Computed values

compound  symmetry  theory  incompressibility [GPa]
HgTeO<sub>2</sub>F<sub>2</sub>  No. 63  DFT (r2SCAN)  40
KSbO3-type Bi<sub>3</sub>Os<sub>3</sub>O<sub>11</sub>  -  DFT (PBEsol)  175
BaNi(SeO<sub>4</sub>)<sub>2</sub>  No. 148  r2SCAN+U  55
Nb<sub>7</sub>Fe<sub>4</sub>Ge<sub>2</sub>  No. 12  DFT (r2SCAN)  177
Hf<sub>2</sub>Ni<sub>3</sub>Cu<sub>4</sub>Cd<sub>2</sub>Zn  No. 186  DFT (r2SCAN)  152
Ti<sub>3</sub>BO  No. 63  DFT (PBEsol)  211
TaWO<sub>5</sub>  No. 14  r2SCAN+U  136
CuFeRh2O5  P63/mmc  r2SCAN+U+rVV10  207